compound; symmetry; functional; result
Pm2Pr3CeN6; C2/m; r2SCAN; "mean Bader basin volume (Ce) 17.3 Å³; mean Bader basin volume (Pr) 18.5 Å³; mean Bader basin volume (Pm) 17.2 Å³; mean Bader basin volume (N) 16.0 Å³"
Al3Zn4La2Si; P-4m2; r2SCAN; "mean Bader basin volume (La) 22.9 Å³; mean Bader basin volume (Zn) 21.2 Å³; mean Bader basin volume (Al) 14.4 Å³; mean Bader basin volume (Si) 21.9 Å³"
Ca3Te2Se; P-3m1; r²SCAN+rVV10; "mean Bader basin volume (Ca) 14.4 Å³; mean Bader basin volume (Te) 47.5 Å³; mean Bader basin volume (Se) 40.5 Å³"
Ni2TiMg3; Fd-3m; r2SCAN; "mean Bader basin volume (Mg) 7.8 Å³; mean Bader basin volume (Ti) 12.0 Å³; mean Bader basin volume (Ni) 30.6 Å³"
Cs2PbTe2O6; R-3m; r2SCAN; "mean Bader basin volume (Cs) 34.0 Å³; mean Bader basin volume (Pb) 22.1 Å³; mean Bader basin volume (Te) 22.0 Å³; mean Bader basin volume (O) 18.4 Å³"
Sn3Ag8La; P3m1; r2SCAN; "mean Bader basin volume (La) 22.3 Å³; mean Bader basin volume (Ag) 19.2 Å³; mean Bader basin volume (Sn) 25.6 Å³"
Ti3Pd2Pt; P4/mmm; r2SCAN; "mean Bader basin volume (Ti) 10.5 Å³; mean Bader basin volume (Pd) 20.0 Å³; mean Bader basin volume (Pt) 21.1 Å³"
Ca3Ir4Ge4; Immm; r2SCAN; "mean Bader basin volume (Ca) 13.3 Å³; mean Bader basin volume (Ir) 25.1 Å³; mean Bader basin volume (Ge) 18.7 Å³"
Mo4V2Nb5; C2/m; r2SCAN; "mean Bader basin volume (Nb) 16.5 Å³; mean Bader basin volume (V) 12.3 Å³; mean Bader basin volume (Mo) 17.8 Å³"
SnCu2Ca2; Immm; r2SCAN; "mean Bader basin volume (Ca) 14.8 Å³; mean Bader basin volume (Cu) 22.2 Å³; mean Bader basin volume (Sn) 35.5 Å³"
GaDy3S6; Cmc2_1; r2SCAN; "mean Bader basin volume (Dy) 15.8 Å³; mean Bader basin volume (Ga) 12.8 Å³; mean Bader basin volume (S) 27.9 Å³"
AuIrSe4; P2/m; r2SCAN; "mean Bader basin volume (Au) 22.6 Å³; mean Bader basin volume (Ir) 17.6 Å³; mean Bader basin volume (Se) 23.1 Å³"
ThSe2O6; Pna2_1; r2SCAN; "mean Bader basin volume (Th) 17.4 Å³; mean Bader basin volume (Se) 15.4 Å³; mean Bader basin volume (O) 14.6 Å³"
NbVAs2; Pnma; r2SCAN; "mean Bader basin volume (Nb) 14.6 Å³; mean Bader basin volume (V) 11.2 Å³; mean Bader basin volume (As) 20.4 Å³"
C12H14N2O5; P-1; r²SCAN+rVV10; "mean Bader basin volume (C) 8.6 Å³; mean Bader basin volume (H) 5.6 Å³; mean Bader basin volume (O) 16.9 Å³; mean Bader basin volume (N) 10.6 Å³"
Sc4InGa3; Pmm2; r2SCAN; "mean Bader basin volume (Sc) 13.0 Å³; mean Bader basin volume (In) 31.7 Å³; mean Bader basin volume (Ga) 28.1 Å³"
InAg2Ca; Fm-3m; r2SCAN; "mean Bader basin volume (Ca) 13.2 Å³; mean Bader basin volume (Ag) 24.2 Å³; mean Bader basin volume (In) 24.2 Å³"
MnNbO3F; P21/m; r²SCAN+U; "mean Bader basin volume (Mn) 10.6 Å³; mean Bader basin volume (Nb) 9.5 Å³; mean Bader basin volume (O) 14.5 Å³; mean Bader basin volume (F) 13.6 Å³"
Ru4Fe2Y3; P-1; r2SCAN; "mean Bader basin volume (Y) 14.6 Å³; mean Bader basin volume (Fe) 14.9 Å³; mean Bader basin volume (Ru) 20.7 Å³"
Ca2Ni3Sn5; Cmc21; r2SCAN; "mean Bader basin volume (Ca) 13.4 Å³; mean Bader basin volume (Ni) 17.3 Å³; mean Bader basin volume (Sn) 24.8 Å³"
Mo3VZr2; R-3m; r2SCAN; "mean Bader basin volume (Zr) 15.1 Å³; mean Bader basin volume (V) 13.8 Å³; mean Bader basin volume (Mo) 20.9 Å³"
IrBa6O2; C2/m; r²SCAN+rVV10; "mean Bader basin volume (Ba) 50.2 Å³; mean Bader basin volume (Ir) 44.9 Å³; mean Bader basin volume (O) 21.1 Å³"
MgPd6In8; R-3; r2SCAN; "mean Bader basin volume (Mg) 6.2 Å³; mean Bader basin volume (Pd) 21.1 Å³; mean Bader basin volume (In) 20.4 Å³"
Cs; I4_1/amd; r2SCAN; mean Bader basin volume (Cs) 126.1 Å³